First-principles data

α-gallium(III) oxide, Mg at the Ga position, charge -1, no free-carrier scattering, averaged over directions | HSE06 (partly with r²SCAN force constants) + T-matrix and Boltzmann transport (remark: the same calculation in r2SCAN missed its lab check on dopants that give free carriers; the defect's scattering is probably a little low) | lattice thermal conductivity κ_L (300 K, 1e17 defects/cm³) 14.7 W/m·K | lattice thermal conductivity at 300 K for a defect concentration of 1 × 10¹⁸ cm⁻³ 14.7 W/m·K | κ_L at 300 K with 1 × 10¹⁹ defects/cm³ 14.6 W/m·K | κ_L at 300 K with 1 × 10²⁰ defects/cm³ 14.3 W/m·K | κ_ph (T = 300 K, n_def = 1 × 10²¹ cm⁻³) 12.0 W/m·K
3C-silicon carbide [F-43m], Mo at the Si position, charge +2, no free-carrier scattering | PBEsol (partly with r²SCAN force constants) + T-matrix and Boltzmann transport (remark: the same calculation in r2SCAN missed its lab check on dopants that give free carriers; the defect's scattering is probably a little low; may not be converged in the phonon mesh; from a small supercell, whose images affect the defect strongly) | lattice thermal conductivity κ_L (300 K, 1e17 defects/cm³) 480 W/m·K | lattice thermal conductivity at 300 K for a defect concentration of 1 × 10¹⁸ cm⁻³ 455 W/m·K | κ_L at 300 K with 1 × 10¹⁹ defects/cm³ 355 W/m·K | κ_L at 300 K with 1 × 10²⁰ defects/cm³ 183 W/m·K
gallium phosphide (GaP), H at the P position, charge +2, H relaxed off the site, no free-carrier scattering, 1e20 defects/cm³ | HSE06 (partly with r²SCAN force constants) + T-matrix and Boltzmann transport (remark: the same calculation in r2SCAN missed its lab check on dopants that give free carriers; rough, as an atom is too loosely held to be harmonic) | phonon thermal conductivity at 300 K with the defect's mass mismatch but unchanged force constants 98.9 W/m·K
indium gallium zinc oxide (ZnInGaO4) [R3m], La at the In position, ordered model, neutral, averaged over directions | HSE06 (partly with r²SCAN force constants) + T-matrix and Boltzmann transport (remark: the same calculation in r2SCAN missed its lab check; the real, disordered material conducts heat much less well) | lattice thermal conductivity κ_L (300 K, 1e17 defects/cm³) 25.4 W/m·K | lattice thermal conductivity at 300 K for a defect concentration of 1 × 10¹⁸ cm⁻³ 25.3 W/m·K | κ_L at 300 K with 1 × 10¹⁹ defects/cm³ 24.9 W/m·K | κ_L at 300 K with 1 × 10²⁰ defects/cm³ 22.4 W/m·K | κ_ph (T = 300 K, n_def = 1 × 10²¹ cm⁻³) 15.5 W/m·K
β-Si3N4 [P63/m], V on Si's site, charge -1, 2 unpaired electrons, no free-carrier scattering, averaged over directions | PBEsol (partly with r²SCAN force constants) + T-matrix and Boltzmann transport (remark: the same calculation in r2SCAN missed its lab check on dopants that give free carriers; the defect's scattering is probably a little low; leaves out scattering by the defect's spin or reorientation; this method makes the pure crystal's conductivity far too high) | lattice thermal conductivity κ_L (300 K, 1e17 defects/cm³) 162 W/m·K | lattice thermal conductivity at 300 K for a defect concentration of 1 × 10¹⁸ cm⁻³ 158 W/m·K | κ_L at 300 K with 1 × 10¹⁹ defects/cm³ 131 W/m·K | κ_L at 300 K with 1 × 10²⁰ defects/cm³ 67.7 W/m·K | κ_ph (T = 300 K, n_def = 1 × 10²¹ cm⁻³) 25.7 W/m·K
corundum (aluminum oxide), Mo at the Al position, charge +3, no free-carrier scattering, 1e20 defects/cm³, averaged over directions | PBEsol (partly with r²SCAN force constants) + T-matrix and Boltzmann transport (remark: the same calculation in r2SCAN missed its lab check on dopants that give free carriers; the defect's scattering is probably a little low; may not be converged in the phonon mesh) | phonon thermal conductivity at 300 K with defect-induced force-constant changes but no mass difference 28.1 W/m·K
carbon (C) [Fd-3m], substitutional Zn atom, charge -2, no free-carrier scattering | HSE06 (partly with r²SCAN force constants) + T-matrix and Boltzmann transport (remark: the same calculation in r2SCAN missed its lab check on dopants that give free carriers; from a small supercell, whose images affect the defect strongly) | lattice thermal conductivity κ_L (300 K, 1e17 defects/cm³) 2590 W/m·K | lattice thermal conductivity at 300 K for a defect concentration of 1 × 10¹⁸ cm⁻³ 2400 W/m·K | κ_L at 300 K with 1 × 10¹⁹ defects/cm³ 1660 W/m·K | κ_L at 300 K with 1 × 10²⁰ defects/cm³ 621 W/m·K
indium phosphide (InP), Al at the In position, neutral, 1e20 defects/cm³ | PBEsol (partly with r²SCAN force constants) + T-matrix and Boltzmann transport (remark: the same calculation in r2SCAN missed its lab check) | phonon thermal conductivity at 300 K with the defect's mass mismatch but unchanged force constants 30.3 W/m·K | phonon thermal conductivity at 300 K with defect-induced force-constant changes but no mass difference 40.8 W/m·K
gallium arsenide (GaAs), interstitial W, neutral, 1e20 defects/cm³ | HSE06 (partly with r²SCAN force constants) + T-matrix and Boltzmann transport (remark: the same calculation in r2SCAN missed its lab check; from a small supercell, whose images affect the defect strongly) | lattice thermal conductivity at 300 K with a boundary scattering length of 20 nm 4.77 W/m·K | lattice thermal conductivity at 300 K with a boundary scattering length of 100 nm 8.09 W/m·K | lattice thermal conductivity at 300 K with a boundary scattering length of 1000 nm 12.7 W/m·K
bixbyite indium(III) oxide, interstitial B, charge +3, no free-carrier scattering, 1e20 defects/cm³ | r²SCAN + T-matrix and Boltzmann transport (remark: this method missed its lab check on dopants that give free carriers; the defect's scattering is probably a little low) | lattice thermal conductivity κ_L at 300 K with the defect modeled as a massless force-constant perturbation 9.83 W/m·K
silicon (Si), substitutional Cu atom, charge -1, no free-carrier scattering | r²SCAN + T-matrix and Boltzmann transport (remark: this method missed its lab check on dopants that give free carriers; rough, as it's largely extrapolated to long waves; rough, as its electronic state depends on the k-points; sensitive to a small gap between the defect's levels) | κ_ph (T = 300 K, n_def = 1 × 10²¹ cm⁻³) 15.8 W/m·K
magnesium oxide (MgO), C at the Mg position, charge -2, 2 unpaired electrons, C relaxed off the site, like an interstitial beside a vacancy, no free-carrier scattering, 1e20 defects/cm³ | PBEsol (partly with r²SCAN force constants) + T-matrix and Boltzmann transport (remark: the same calculation in r2SCAN missed its lab check on dopants that give free carriers; the defect's scattering is probably a little low; leaves out scattering by the defect's spin or reorientation) | phonon thermal conductivity at 300 K with defect-induced force-constant changes but no mass difference 31.0 W/m·K
wurtzite GaN [P63mc], Ge on Ga's site, charge +1, no free-carrier scattering, 1e20 defects/cm³ | HSE06 (partly with r²SCAN force constants) + T-matrix and Boltzmann transport (remark: the same calculation in r2SCAN missed its lab check on dopants that give free carriers; the defect's scattering is probably a little low) | κ_L (⊥ c, 300 K) 215 W/m·K | c-axis lattice thermal conductivity κ_L at 300 K 206 W/m·K
indium arsenide (InAs), Te at the As position, charge +1, no free-carrier scattering, 1e20 defects/cm³ | r²SCAN + T-matrix and Boltzmann transport (remark: this method missed its lab check on dopants that give free carriers; the defect's scattering is probably a little low; the host's gap nearly or wholly closes in this functional) | lattice thermal conductivity at 300 K with a boundary scattering length of 20 nm 2.97 W/m·K | lattice thermal conductivity at 300 K with a boundary scattering length of 100 nm 6.15 W/m·K | lattice thermal conductivity at 300 K with a boundary scattering length of 1000 nm 11.7 W/m·K
cubic boron arsenide [F-43m], Ge at the As position, charge -1, no free-carrier scattering | r²SCAN + T-matrix and Boltzmann transport (remark: this method missed its lab check on dopants that give free carriers; the change in the bonds probably reaches beyond the atoms calculated) | lattice thermal conductivity κ_L (300 K, 1e17 defects/cm³) 1450 W/m·K | lattice thermal conductivity at 300 K for a defect concentration of 1 × 10¹⁸ cm⁻³ 1440 W/m·K | κ_L at 300 K with 1 × 10¹⁹ defects/cm³ 1350 W/m·K | κ_L at 300 K with 1 × 10²⁰ defects/cm³ 896 W/m·K | κ_ph (T = 300 K, n_def = 1 × 10²¹ cm⁻³) 328 W/m·K
zinc blende aluminum phosphide, Cl at the P position, charge +2, no free-carrier scattering, 1e20 defects/cm³ | r²SCAN + T-matrix and Boltzmann transport (remark: this method missed its lab check on dopants that give free carriers; the defect's scattering is probably a little low) | lattice thermal conductivity at 300 K with a boundary scattering length of 20 nm 11.6 W/m·K | lattice thermal conductivity at 300 K with a boundary scattering length of 100 nm 23.7 W/m·K | lattice thermal conductivity at 300 K with a boundary scattering length of 1000 nm 37.0 W/m·K